First-principles data

bulk Janus 3R-MoSSe, 2D sheet, 4 ML | PBE+D3(BJ) | cleavage energy: 0.65 J/m2